* Ca₂PbBr₆ in C2/m, nanosheet, 1-layer slab: rVV10 ionization potential (IP) 7.17 eV
* (11-20)-oriented KTe surface in P6₃/mmc, film thickness 13.9 Å: HSE12 computed band gap E_g 1.77 eV
* Sc4C2SbP in P-6m2, As substituting for Sb, 1 in 4: r2SCAN+SOC density of states within about 0.4 eV of the Fermi energy 0.218 states/eV per atom
* (101)-oriented La₉Ga₄ surface in I4/m, film thickness 14.0 Å: DFT-r2SCAN E_surf 0.89 J/m²
* Lu8O8H7F in R3m: DFT-r2SCAN atomic volume 11.8 Å3/atom
* HfSe₃ in P2₁/m, substitutional Pt impurity at the Se site (site 1 of 3), 1 of 24 replaced: DFT-r2SCAN (remark: doubtful: it includes the strain energy of another functional's geometry) substitutional energy 1.21 eV
* ordered SnS₁.₇₅Te₀.₂₅ in Pm, substitutional In impurity at the Sn site (site 2 of 4), doped with 25% indium: r2SCAN+rVV10 (remark: doubtful: the average over energy may be far from the value at the Fermi level itself, and can even change the other way) density of states within about 0.4 eV of the Fermi energy 0.230 states/eV per atom
* Nb₃Se₂, neutral Se vacancy defect in a sheet, supercell of 45 atoms: HSEsol work function Φ 4.08 eV
* Ti₄AlSiC₂ in P-6m2: DFT-HSE06 density of states within about 0.4 eV of the Fermi energy 0.298 states/eV per atom
* TaWS₃Se in Pm: rev-vdW-DF2 (remark: doubtful: it includes the strain energy of another functional's geometry) formation energy per atom -1.02 eV per atom
* NbPdGe in P-62m, neutral H interstitial, pure-element reservoirs, 27-atom supercell: AM05 (remark: doubtful: it includes the strain energy of another functional's geometry) formation energy E_f 0.15 eV
* V₅Sn in Cmmm: MACE-MPA-0 (machine-learned potential) bulk modulus B 142 GPa
* Sr3Ti2AlO9 in P-3m1, neutral O vacancy (next to 1 Al and 1 Ti), 45-atom cell: WC density of states within about 0.4 eV of the Fermi energy 0.252 states/eV per atom
* KCdCl₃ in Imma, substitutional S impurity at the Cl site (4-fold site), 1 of 18 replaced: DFT-r2SCAN total magnetic moment per cell 1 μB, largest on-site spin moment 0.682 μB
* (10-10)-oriented Au₅CuSn₆ surface in P-31m, film thickness 6.4 Å: DFT-HSE06 density of states within about 0.2 eV of the Fermi energy 0.478 states/eV per atom
* IrCu₇ in Fm-3m: DFT-r2SCAN a 7.249 Å
* CmCl₃ in P6₃/m: DFT-r2SCAN largest on-site spin moment 6.778 μB
* NpH₃ in P-3m1, neutral N interstitial, supercell of 48 atoms: PBEsol+D3(BJ)-ATM density of states within about 0.4 eV of the Fermi energy 1.076 states/eV per atom, total magnetic moment per cell 0.002 μB, largest on-site spin moment 2.732 μB
* AgNi₂Pd₂Sn in Imm2: GAM (remark: doubtful: the cell and its end members may not have kept one structure) AgNi₄Sn–AgPd₄Sn mixing energy (F-43m endmembers as reference) 16.31 meV/atom
* CaYAgS3 in P21/m: DFT-r2SCAN direction-averaged hole mass m_h (harmonic mean) 0.579 m_0
* Re₄Al₁₁ in P-1, neutral Re on the Al site (site 5 of 6), supercell of 30 atoms: DFT-PBEsol density of states within about 0.4 eV of the Fermi energy 0.297 states/eV per atom
* (010)-oriented SrSn₅ surface in Immm, film thickness 10.4 Å: DFT-PBEsol (remark: doubtful) density of states within about 0.2 eV of the Fermi energy 0.523 states/eV per atom
* Ag₂Cu₃ in R-3m: r2SCAN+SOC (remark: doubtful: it includes the strain energy of another functional's geometry) formation energy per atom 0.12 eV per atom
* In2Ga3PSb4 in Cm, neutral In vacancy (site 1 of 2), 30-atom cell: DFT-PBEsol (remark: doubtful) total magnetic moment per cell 0.243 μB, largest on-site spin moment 0.026 μB